First-principles data

According to r2SCAN+rVV10 shifted to the HSE06 gap, Sr5Te4Se (I4/mmm, No. 139) has a theoretical onset above band gap of 0.63 eV, an onset of direct absorption at 10 per μm of 3.39 eV, a direct absorption at 589 nm of 0.00 per μm and an efficiency of an ideal solar cell 0.5 μm thick by direct absorption of 3.0 %.
At the r²SCAN level, LaNiCuGe2 (P4/nmm, No. 129) shows an elastic constant (C11) of 199 GPa, an elastic constant (C12) of 49.5 GPa, an elastic constant (C13) of 84.5 GPa, an elastic constant (C33) of 172 GPa, an elastic constant (C44) of 74.7 GPa and an elastic constant (C66) of 46.2 GPa.
According to r2SCAN+rVV10, Cs6VAs4 (P63mc, No. 186) has a mean Bader charge (Cs) of 0.69 e, a mean Bader charge (V) of 1.19 e and a mean Bader charge (As) of -1.34 e.
At the r²SCAN level, Mg3TiPd4 (P4/mmm, No. 123) shows a mean Bader charge (Mg) of 1.58 e, a mean Bader charge (Ti) of 1.52 e and a mean Bader charge (Pd) of -1.56 e.
At the r²SCAN level, Ca2AuZn (Amm2, No. 38) shows a permittivity at 633 nm (ε1) of -11 and a permittivity at 633 nm (ε2) of 7.2.
At the r²SCAN level, BaSr2UO6 (Pc, No. 7) shows a mean Bader charge (Ba) of 1.57 e, a mean Bader charge (Sr) of 1.62 e, a mean Bader charge (U) of 2.93 e and a mean Bader charge (O) of -1.29 e.
At the r2SCAN+rVV10 level, CH6CaCl3N3 (Pnma, No. 62) shows an electrons per atom (filled shells, Cl 3p) of 5.7 and a band centre from the valence band top (filled shells, Cl 3p) of -1.10 eV.
At the r²SCAN level, Sc4BiSbSe2 (P2/m, No. 10) (remark: metallic, and in good metals electrons carry most of the heat) shows a bulk over shear modulus of 1.63, a longitudinal sound speed of 4.77 km/s, a transverse sound speed of 2.77 km/s, a mean sound speed of 3.07 km/s, a Debye temperature of 321 K and a minimum lattice thermal conductivity of 0.70 W/(m K).
According to r2SCAN+rVV10, RbLaGeSe4 (P21, No. 4) has a distance to the next valence band of 0.22 eV.
At the HSE06 level, RbGaO2 (Pbca) shows a theoretical least direct gap of 4.90 eV and a theoretical band gap with spin-orbit coupling of 4.88 eV.
According to r²SCAN, Ti6Pd5Sn (Immm, No. 71) has a states at Fermi level with spin-orbit coupling of 0.85 per eV per atom.
According to r²SCAN, CrCoIr3 (P-1, No. 2) has a sizes of spin moments (with spin-orbit coupling, Cr) of 2.26 μB and a sizes of spin moments (with spin-orbit coupling, Co) of 1.87 μB.